Computed values

* tungsten disulfide (WS$_{2}$) in P6$_{3}$/mmc, (0001) in-plane biaxial strain of +3.6%: vdW-DF-cx lowest optical-branch frequency at the BZ center (negative for an imaginary mode) 24.61 cm-1
* cuprite (cuprous oxide), (001) in-plane biaxial strain of +2.4%: AM05 lowest optical-branch frequency at the BZ center (negative for an imaginary mode) 69.93 cm-1
* PdAu in R-3m, +2.4% biaxial strain parallel to (0001), zero out-of-plane strain: EAM (force field) lowest optical-branch frequency at the BZ center (negative for an imaginary mode) 63.00 cm-1
* MgIn$_{2}$HfO$_{6}$ in P-3m1, [11-20] axis strained uniaxially by +2.25%: r2SCAN meta-GGA lowest optical-branch frequency at the BZ center (negative for an imaginary mode) 66.93 cm-1, ε$_{∞}$ (isotropic average) 4.346, long-wavelength index of refraction (isotropic average) 2.085
* LuGaO$_{3}$ in R3c: MACE-MPA-0 (machine-learned potential) lowest optical-branch frequency at the BZ center (negative for an imaginary mode) 122.0 cm-1
* Fe$_{3}$Co$_{2}$Ni in P4/mmm: PET-OMat-S (machine-learned potential) lowest optical-branch frequency at the BZ center (negative for an imaginary mode) 138.1 cm-1
* hcp ruthenium, (0001) in-plane biaxial strain of +1%: PET-OMat-S (machine-learned potential) lowest optical-branch frequency at the BZ center (negative for an imaginary mode) 190.9 cm-1
* B$_{2}$AsSb in P-4m2, (001) in-plane biaxial strain of +2%: DFT (PBE) lowest optical-branch frequency at the BZ center (negative for an imaginary mode) 156.1 cm-1
* Ag2CoAl in P4/mmm, at 4 GPa: PET-OMAD-S (machine-learned potential) lowest optical-branch frequency at the BZ center (negative for an imaginary mode) 107.4 cm-1
* HfSnGeSiS$_{8}$ in P2: MACE-MPA-0 (machine-learned potential) lowest optical-branch frequency at the BZ center (negative for an imaginary mode) 21.23 cm-1
* YSc$_{2}$N$_{3}$ in P-3m1, uniaxial ε_[0001] = +2%, ε$_{⊥}$ = 0: DFT (PBEsol) lowest optical-branch frequency at the BZ center (negative for an imaginary mode) 144.2 cm-1
* SnPb$_{3}$Se$_{4}$ in Pm-3m: DFT (PBEsol) lowest optical-branch frequency at the BZ center (negative for an imaginary mode) -34.74 cm-1
* CsCl-type ScRu, [110] axis strained uniaxially by +1.5%: DFT (PBE) lowest optical-branch frequency at the BZ center (negative for an imaginary mode) 202.3 cm-1
* GaAl$_{2}$B$_{3}$N$_{6}$ in Amm2: PET-OMAD-S+D3(BJ) (machine-learned potential) lowest optical-branch frequency at the BZ center (negative for an imaginary mode) -317.7 cm-1
* Ta$_{2}$PSbS$_{2}$ in Cm: AM05 lowest optical-branch frequency at the BZ center (negative for an imaginary mode) 63.30 cm-1
* Ga3AlAs4 in I-42m, +1.5% biaxial strain in the (100) plane: PET-OMat-S (machine-learned potential) lowest optical-branch frequency at the BZ center (negative for an imaginary mode) 78.26 cm-1